First-principles data

Within r2SCAN+rVV10, RbYSe₂ in R-3m is found to have a theoretical density of 4.57 g/cm^3, an energy relative to competing phases of -172 meV per atom and a cohesion energy of 4.69 eV per atom.

Within r²SCAN, Sc8C3NCl4 in R-3m (no spin) is found to have a theoretical density of 3.66 g/cm^3, a cohesion energy of 5.57 eV per atom and a DOS at EF of 0.425 per eV per atom.

Within GGA-PBEsol, CeAu₂In in Fm-3m is found to have a theoretical density of 12.59 g/cm^3, an energy relative to competing phases of -15 meV per atom and a DOS at EF of 1.13 per eV per atom.

Within r²SCAN, ZrTiPd in P4/nmm is found to have a theoretical density of 7.56 g/cm^3, an energy relative to competing phases of 20 meV per atom, a cohesion energy of 5.28 eV per atom and a DOS at EF of 0.84 per eV per atom.

Ag₂Zn₃F₈ in C2/m was studied in r²SCAN, where its theoretical density equals 5.20 g/cm^3, its energy relative to competing phases equals 57 meV per atom and its cohesion energy equals 3.42 eV per atom.

CsBiCl₄ in C2/c was studied in r2SCAN+rVV10, where its theoretical density equals 3.83 g/cm^3, its energy relative to competing phases equals 41 meV per atom and its cohesion energy equals 3.07 eV per atom.

Sc₂AlTe in Cmcm was studied in r²SCAN, where its theoretical density equals 4.37 g/cm^3, its energy relative to competing phases equals 27 meV per atom, its cohesion energy equals 4.36 eV per atom and its DOS at EF equals 0.67 per eV per atom.

Within r2SCAN+rVV10, Ag₂In₂Te₃S in C2 is found to have a theoretical density of 5.79 g/cm^3, an energy relative to competing phases of 22 meV per atom and a cohesion energy of 3.15 eV per atom.

Within r²SCAN, Sr₃PbI₈ in P6₃mc is found to have a theoretical density of 4.22 g/cm^3, an energy relative to competing phases of 10 meV per atom and a cohesion energy of 3.16 eV per atom.

InNb₂S₄ in Imm2 was studied in r2SCAN+rVV10, where its theoretical density equals 4.68 g/cm^3, its energy relative to competing phases equals 32 meV per atom, its cohesion energy equals 5.21 eV per atom and its DOS at EF equals 0.37 per eV per atom.

ThNi2Ge2 in I4/mmm was studied in r²SCAN, where its theoretical density equals 9.81 g/cm^3, its energy relative to competing phases equals 21 meV per atom, its cohesion energy equals 5.32 eV per atom and its DOS at EF equals 0.50 per eV per atom.

LiMnSiO₄ in Cmcm was studied in r²SCAN, where its theoretical density equals 3.76 g/cm^3, its energy relative to competing phases equals 43 meV per atom and its cohesion energy equals 5.50 eV per atom.